Calculated properties

## hexagonal boron nitride, (V_{N}–Al_{B}) defect complex
r2SCAN meta-GGA results
(+1/0) CTL above the VBM: 2.20 eV

## arsenic triselenide (Pnma, #62), Asᵢ defect
HSE06 hybrid DFT results
remark: The perfect crystal gains by a distortion that a defect or a carrier set off in another calculation, so it is probably unstable at 0 K, and these numbers are for the undistorted form
(+3/+1) CTL above the VBM: 1.01 eV
(+3/+1) CTL below the CBM: 0.27 eV

## MgZn₂(AsO₄)₂ (P2₁/c, #14), V_{As} defect
HSE06 hybrid DFT results
(−1/−2) CTL above the VBM: 2.99 eV
(−1/−2) CTL below the CBM: 1.90 eV
(−2/−3) CTL above the VBM: 3.92 eV
(−2/−3) CTL below the CBM: 0.97 eV
(−3/−5) CTL above the VBM: 4.55 eV
(−3/−5) CTL below the CBM: 0.34 eV

## Janus SnSeS (P3m1), S vacancy
r²SCAN+rVV10 with HSE06 band edges results
remark: further charges may be stable
(+2/+1) CTL above the VBM: 0.82 eV
(+2/+1) CTL below the CBM: 0.80 eV
(+1/0) CTL above the VBM: 0.87 eV
(+1/0) CTL below the CBM: 0.76 eV